{"formula": "La3Ru2Zn9", "sg": "C2/m", "case": "Y substituting for La (17-fold site), 1 in 6", "xc": "PBEsol", "near-Fermi-level density of states (DOS, window half-width ≈ 0.4 eV) [states/eV per atom]": 0.628}
{"formula": "In6AlAs6Sb", "sg": "R3m", "xc": "HSE12", "calculated HOMO-LUMO gap [eV]": 0.065}
{"formula": "T′-La4Ni3O8", "case": "Se substituting for Ni (site 2 of 2), sublattice concentration 1/6", "xc": "r2SCAN", "cell parameter a [Å]": 3.992, "unit-cell parameter c [Å]": 26.21, "average of the 4 shortest interatomic distances from the doping site [Å]": 2.051, "volume change per atom [%]": 2.717}
{"formula": "rocksalt ZrC", "case": "Zn substituting for Zr, sublattice concentration 1/16", "xc": "LDA+U+SOC", "near-Fermi-level density of states (DOS, window half-width ≈ 0.4 eV) [states/eV per atom]": 0.254}
{"formula": "Sr2OI2", "sg": "Ibam", "case": "S substituting for I, sublattice concentration 1/12", "xc": "r2SCAN+rVV10", "remark": "doubtful: it includes the strain energy of another functional's geometry", "substitution energy E_sub [eV]": 2.1}
{"formula": "CoPtCuAl5", "case": "(110) thin film, approx. thickness 8 Å, In instead of the outermost Al", "xc": "MS-PBEl", "near-Fermi-level density of states (DOS, window half-width ≈ 0.2 eV) [states/eV per atom]": 0.427}
{"formula": "RbHg", "sg": "P-1", "xc": "HSE06", "calculated Eg [eV]": 0.0, "experiment": "RbHg (phase not stated): band gap 0 eV (a metal, no gap)"}
{"formula": "AgCu4AuSn2", "sg": "Amm2", "case": "neutral Cu on the Au site, 32-atom cell, μi = μi(pure element)", "xc": "BEEF-vdW", "remark": "doubtful: it includes the strain energy of another functional's geometry", "E_form [eV]": -0.1}
{"formula": "Hf2InAl", "sg": "P4/mmm", "xc": "PBEsol", "incompressibility [GPa]": 112}
{"formula": "Y3Cu2Ga7", "sg": "R-3m", "xc": "r2SCAN", "cell parameter a [Å]": 5.422, "unit-cell parameter c [Å]": 25.04}
{"formula": "Sc6PtTe2", "sg": "P31m", "case": "neutral interstitial N, 27-atom cell, μi = μi(pure element)", "xc": "optB88-vdW", "remark": "doubtful: it includes the strain energy of another functional's geometry", "E_form [eV]": -2.5}
{"formula": "Ni2Cu4Al9", "sg": "P-3m1", "case": "neutral Al-on-Cu antisite (next to 8 Al and 3 Cu), 45-atom cell, from the pure elements", "xc": "LDA", "remark": "doubtful: it includes the strain energy of another functional's geometry", "E_form [eV]": 1.9}
{"formula": "alpha-Sn", "sg": "Fd-3m", "xc": "HISS", "near-Fermi-level density of states (DOS, window half-width ≈ 0.4 eV) [states/eV per atom]": 0.024}
{"formula": "PbZnTe2", "sg": "P3m1", "xc": "r2SCAN", "remark": "doubtful: it includes the strain energy of another functional's geometry", "formation energy [eV/atom]": -0.4}
{"formula": "In7GaSe4S4", "sg": "P1", "case": "neutral In vacancy (site 2 of 7), 32-site supercell", "xc": "rVV10", "remark": "doubtful", "net spin magnetisation per cell [μ_B]": 0.332, "maximum atom-resolved spin moment [μ_B]": 0.079}
{"formula": "Hf2Zr2VSe10", "sg": "C2/m", "case": "2D sheet, number of layers: 1", "xc": "r2SCAN", "near-Fermi-level density of states (DOS, window half-width ≈ 0.2 eV) [states/eV per atom]": 0.160, "degree of spin polarisation around EF [%]": 58.16, "maximum atom-resolved spin moment [μ_B]": 1.344}